Simulation summary

compound; case; method; remark; isotropic ¹³⁹La hyperfine coupling a [MHz]; axial ¹³⁹La hyperfine coupling b (A∥ = a + 2b) [MHz]
hexagonal lanthanum oxide; (Si_La + Ge_La) complex, charge +1, spin 1/2, about C1 symmetry, nucleus: La with 7 O at 2.33 to 2.76 Å, 3.44 Å from the atom with the most spin, mean of 2 alike; HSE06; "this charge is never the stable one; the isotropic part lacks core polarization"; 16.9; 1.98